Simulation summary

Cleavage along the (110) plane of cubic BaSnO3 (Pm-3m) (cubic perovskite, symmetric cleavage that splits one layer's atoms between the two halves, both faces O-terminated) was studied in DFT-r2SCAN, where its constrained (uniaxial-strain) modulus M normal to the plane equals 296 GPa. Within DFT-r2SCAN, one I atom captured by the Al monovacancy in cubic RuAl (Pm-3m) (I coordination: 8 Ru + 6 Al, incl. E_f of the Al vacancy, μ_I from I2(g), μ_Al from elemental Al) (remark: not checked against measurements) is found to have a heat of solution without zero-point correction of 3.46 eV and a dissolution energy including zero-point vibrational energy of 3.49 eV. Within DFT-HSE06, O-site F adjacent to Si-site B in sinoite (Si2N2O) (ground-state structure at each charge state q) (remark: not checked against measurements) is found to have an Ω_rel at q = 0 of -2.8 Å^3, a rate of change of formation energy with (001) in-plane biaxial tensile strain at charge 0 of -31 meV/% and a dE_f/dε (uniaxial stress ∥ [100], tensile ε > 0, q = 0) of -64 meV/%. Within r2SCAN ΔSCF on r2SCAN+rVV10 geometries, a C atom (in a molecule with no bond to the surface; bonded to 3 H and N; one of 4 alike) of intact adsorbed Mo(NtBu)2(NMe2)2 on α-cristobalite SiO2(101) with 4.9 single silanols per nm² (coverage 0.61 per nm²) (remark: its lab check passed, but had no case like this) is found to have an EB(C 1s) (adsorbate-free surface E_vac = 0, calibrated to one experimental line) of 291.24 eV. N-site S adjacent to N-site O in zinc-blende BN (charge +1, spin 1/2, about Cs symmetry, nucleus: N with 4 B at 1.55 to 1.57 Å, 3.68 Å from the atom with the most spin, mean of 2 alike) was studied in r2SCAN on HSE06 geometries (remark: this charge is never the stable one; in a test radical the isotropic part was over 25% off the all-electron value), where its isotropic ¹⁴N hfcc equals 9.85 MHz and its ¹⁴N dipolar HFCC A_dip (A∥ = A_iso + 2A_dip) equals 0.38 MHz. Within rev-vdW-DF2, Nb_5/β-Si3N4(10-10), NH2 density 4.5 nm⁻², NH density 4.5 nm⁻² (lowest-energy geometry found, no chemical reaction with the support) (remark: the same calculation in r2SCAN+rVV10 missed its lab check; rests on an intact structure that is metastable against reacting with the surface) is found to have an energy per atom to break the cluster up completely into isolated adatoms on the surface of 3.01 eV, an energy per metal atom referenced to the bulk phase of the metal of 2.51 eV and a dissociation energy into adsorbed 3-atom and 2-atom clusters of 4.03 eV. Within DD-r2SCAN, Hf-site Ta adjacent to Hf-site Lu in monoclinic HfO2 (ground-state structure at each charge state q) (remark: not checked against measurements) is found to have a (1+/0) CTL above the VBM of 0.78 eV, a pressure coefficient of the (+1/0) charge transition level with respect to the valence band edge of 1 meV/GPa and a pressure dependence of the (+1/0) level depth below EC, d(EC − ET)/dP of 7 meV/GPa. Within PBEsol on r2SCAN+rVV10 geometries, a shorted capacitor of tetragonal (P4mm) PbZr0.5Ti0.5O3 (001) between Ru(0001) electrodes (11 cation planes thick, ending in PbO, ordered alloy, hcp Ru strained to fit the film, single domain) (remark: the same calculation in r2SCAN+rVV10 missed its lab check; an interface reacted; includes any change in the interface's bonding) is found to have a change in electron Schottky barrier height on polarization reversal (P away from minus toward the electrode) of -0.57 eV. An O atom (bonded to 1 In and 2 Ga; 2.93 Å from the defect) at an O vacancy with one H 2.5 Å away (charge -1; as H on metal; the missing O was bonded to 1 In and 2 Zn; the metals nearest to the vacant site are Zn at 1.2 Å, In at 1.9 Å, Zn at 2.8 Å, Ga at 3.1 Å and Ga at 3.4 Å) in low-density amorphous structure of InGaZnO4 at 5.24 grams per cubic centimetre was studied in HSE06 on r2SCAN geometries (remark: such values missed their lab check; a learned potential made the glass; metals trap two of the electrons, and in HSE06 such forms are almost never as stable as charge +1), where its ¹⁷O quadrupolar coupling constant C_Q equals 4.79 MHz. Sn-doped monoclinic Hf0.5Zr0.5O2 (P21/c) with 6.25% of cation sites substituted (polar-phase (111) in-plane lattice, ε∥ = 0%, this phase in its lowest-energy epitaxial orientation, single quasirandom Hf15Zr15Sn2O64 supercell) was studied in HSE06 on r2SCAN+rVV10 geometries (remark: not checked against measurements; the monoclinic phase is strongly distorted), where its energy referenced to the polar Pca21 film equals -3.0 meV per formula unit. An In atom (bonded to 5 O; to 6 O without the defect; 2.10 Å from the defect) at an O vacancy with one H 3.1 Å away (charge -1; as H on metal; the missing O was bonded to 3 In; the metals nearest to the vacant site are In at 1.5 Å, In at 2.1 Å, In at 2.4 Å, Zn at 2.4 Å and In at 3.6 Å) in amorphous In-Zn-O with In:Zn = 2:1 was studied in HSE06 on r2SCAN geometries (remark: such values missed their lab check, which had only other elements; a learned potential made the glass; it may ionize in a larger cell; metals trap two of the electrons, and in HSE06 such forms are almost never as stable as charge +1; includes a lasting rearrangement of the glass), where its ¹¹⁵In NQCC (C_Q) equals -287 MHz. Within DFT-r2SCAN, an O atom (bonded to 1 In and 3 Zn; 3.37 Å from the defect) at an O vacancy holding two H (charge 0; as two H on metals; the missing O was bonded to 2 In and 2 Zn; nearest metals In at 2.1 Å, Zn at 2.2 Å, Zn at 2.4 Å, In at 2.8 Å and Zn at 3.0 Å) in amorphous In-Zn oxide (In:Zn = 1:2) (remark: such values missed their lab check; a learned potential made the glass; includes a lasting rearrangement of the glass) is found to have a ¹⁷O quadrupolar coupling constant C_Q of 3.39 MHz and a η (EFG) of 0.27.